Computed values

crystal  space group  system  method  remark  result
Na-doped zincblende Zn<sub>0.67</sub>Mg<sub>0.33</sub>O (4.17% cation substitution) with charge-compensating vacancies on 2.08% of the O sites  -  0 GPa, Zn<sub>30</sub>Mg<sub>16</sub>Na<sub>2</sub>O<sub>47</sub> quasirandom supercell, single configuration  r²SCAN+rVV10  not checked against measurements  energy relative to the wurtzite-type (B4) structure 35.3 meV per formula unit
C<sub>2</sub>H<sub>2</sub> on CO/Rh(111) at a precoverage of 6.0 CO/nm²  -  A = 1.01 nm²  r²SCAN+rVV10//rev-vdW-DF2  the same calculation in rev-vdW-DF2 missed its lab check on clean surfaces; the slab's lower magnetic state isn't used  E<sub>ads</sub> (negative if bound) -3.12 eV; adsorption energy difference from the bare surface (positive if weaker) 0.03 eV
Al<sub>2</sub>O<sub>3</sub> film on the In-terminated InP(001) substrate  -  mean line of the regular P atoms inside the InP in a stack  PBEsol ΔSCF on HSE06 geometries  one small model of the interface  P 2p3/2 BE referenced to the InP VBM (calibrated to a single experimental peak) 128.21 eV
the gas-phase reaction NiBr2 + SiH4 → NiHBr + SiH3Br  -  -  CCSD(T)//PBE0-D3(BJ)  not checked against measurements; the saddle lies below the separated products; the program warned about an electronic state; a large T1 diagnostic; oxidative addition wasn't searched  enthalpy of activation at 298 K (one step, relative to separated reactants) 58.7 kJ mol⁻¹
reactant complex of the gas-phase reaction HfCpCl3 + cyclo[OSiH2OSiH2] → Hf(OSiH2OSiH2(cyclo[CHCHCHCHCH]))Cl3  -  singlet; second reactant: a molecular model of a siloxane ring of two Si; surface modeled: silica  r²SCAN-D4//ωB97X-D3(BJ)  not checked against measurements  ΔH_298 with respect to the isolated reactants -65.0 kJ mol⁻¹
polar orthorhombic (Pca21) ZrO2 with Be on 3.12% of the cation sites and compensating vacancies on 1.56% of the O sites  -  (001) film at -2% biaxial strain, one quasi-random Zr31BeO63 cell, single domain, axis 1 the long one and 3 along the polarization as counted from fluorite  DFT-LDA  not checked against measurements; functionals disagree widely  clamped-film piezoelectric coefficient d<sub>33</sub>,f along the film normal -3.53 pm/V
CH<sub>3</sub>NC(CH<sub>3</sub>)NC* → CH<sub>3</sub>CNCH<sub>3</sub>* + CN* on Cu(111)  -  -  RPBE//rev-vdW-DF2  -  reaction barrier measured from the adsorbed reactant 1.60 eV
β-silicon nitride  P6<sub>3</sub>/m  Ta<sub>i</sub>, charge +2, spin 3/2, about S6 symmetry, nucleus: Si with 4 N at 1.70 to 1.78 Å, 2.85 Å from the atom with the most spin, mean of 6 alike  PBEsol on HSE06 geometries  -  atomic spin population (Voronoi partitioning) 0.031 electrons